{"compound": "Al4P2AsSb", "space_group": "R3m", "system": "Se substituting for Sb, 1 in 4", "method": "DFT-PBE", "remark": "doubtful", "net spin magnetic moment per cell [Bohr magnetons]": 0.194, "maximum site-projected spin moment [Bohr magnetons]": 0.015}
{"compound": "VMg2Br6", "space_group": "P-31m", "system": "Se at the Br position (Se_Br), 16.7% Se doping", "method": "LAK", "net spin magnetic moment per cell [Bohr magnetons]": 2, "maximum site-projected spin moment [Bohr magnetons]": 2.350}
{"compound": "AlBNP", "space_group": "P3m1", "system": "Ge substituting for Al, 1 in 9", "method": "DFT-PBEsol", "remark": "doubtful", "net spin magnetic moment per cell [Bohr magnetons]": 0.113, "maximum site-projected spin moment [Bohr magnetons]": 0.013}
{"compound": "K2MoO4", "space_group": "Fd-3m", "system": "neutral Mo vacancy, 28-atom cell", "method": "DFT-PBEsol", "net spin magnetic moment per cell [Bohr magnetons]": 6.001, "maximum site-projected spin moment [Bohr magnetons]": 1.213}
{"compound": "willemite-II Si3N4", "space_group": "I-43d", "system": "neutral Si vacancy, 28-atom cell", "method": "PBEsol+D3", "net spin magnetic moment per cell [Bohr magnetons]": 4, "maximum site-projected spin moment [Bohr magnetons]": 0.616}
{"compound": "ordered Cd0.25Zn0.75O", "space_group": "P3m1", "system": "P at the O position (P_O) (site 3 of 8), 1 of 24 replaced", "method": "r2SCAN+rVV10", "net spin magnetic moment per cell [Bohr magnetons]": 1.036, "maximum site-projected spin moment [Bohr magnetons]": 0.275}
{"compound": "Ti3SrBa2O9", "space_group": "Pmm2", "system": "neutral Ba-site vacancy (V_Ba), 30-atom host supercell", "method": "PBEsol+U", "remark": "doubtful: the moment doesn't fit the electron count, so bands are partly filled on this k-mesh", "net spin magnetic moment per cell [Bohr magnetons]": 0.855, "maximum site-projected spin moment [Bohr magnetons]": 0.087}
{"compound": "tritin tetranitride", "space_group": "P31c", "system": "Al at the Sn position (Al_Sn) (site 1 of 2), 1 of 12 replaced", "method": "DFT (LDA)", "remark": "doubtful", "net spin magnetic moment per cell [Bohr magnetons]": 0.000, "maximum site-projected spin moment [Bohr magnetons]": 0.000}
{"compound": "Al2PAs", "space_group": "P3m1", "system": "neutral As vacancy, 36-atom cell", "method": "PBE+D4", "remark": "doubtful: the moment doesn't fit the electron count, so bands are partly filled on this k-mesh", "net spin magnetic moment per cell [Bohr magnetons]": 0.720, "maximum site-projected spin moment [Bohr magnetons]": 0.150}
{"compound": "skutterudite cobalt triantimonide", "system": "neutral Co-on-Sb antisite defect (Co_Sb), 32-atom host supercell", "method": "DFT-PBE", "net spin magnetic moment per cell [Bohr magnetons]": 1.999, "maximum site-projected spin moment [Bohr magnetons]": 1.700}
{"compound": "Na2BrF", "space_group": "P4/mmm", "system": "S at the Br position (S_Br), 1 of 8 replaced", "method": "DFT-PBE", "net spin magnetic moment per cell [Bohr magnetons]": 1, "maximum site-projected spin moment [Bohr magnetons]": 0.395}
{"compound": "ordered Mg0.75Zn0.25O", "space_group": "R-3m", "system": "neutral H in an interstitial position (H_i), 32-atom host supercell", "method": "WC", "remark": "doubtful", "net spin magnetic moment per cell [Bohr magnetons]": 0.125, "maximum site-projected spin moment [Bohr magnetons]": 0.021}
{"compound": "ordered Na0.5Li0.5NbO3", "space_group": "R3", "system": "Hg at the Na position (Hg_Na), 1 of 4 replaced", "method": "DFT-PBE", "net spin magnetic moment per cell [Bohr magnetons]": 1, "maximum site-projected spin moment [Bohr magnetons]": 0.401}
{"compound": "MgNaBO3", "space_group": "C2/c", "system": "Ge at the B position (Ge_B), 16.7% Ge doping", "method": "PBE+D3(BJ)", "net spin magnetic moment per cell [Bohr magnetons]": 1, "maximum site-projected spin moment [Bohr magnetons]": 0.634}
{"compound": "omeiite (OsAs2)", "system": "Mn at the Os position (Mn_Os), +0.5% biaxial strain in the (010) plane, 1/8 doping", "method": "DFT-PBEsol", "net spin magnetic moment per cell [Bohr magnetons]": 1, "maximum site-projected spin moment [Bohr magnetons]": 1.189}
{"compound": "molybdenum(IV) selenide", "system": "Nb at the Mo position (Nb_Mo) in a sheet, 14.3% Nb doping", "method": "DFT-PBEsol", "remark": "doubtful: the moment doesn't fit the electron count, so bands are partly filled on this k-mesh", "net spin magnetic moment per cell [Bohr magnetons]": 0.555, "maximum site-projected spin moment [Bohr magnetons]": 0.068}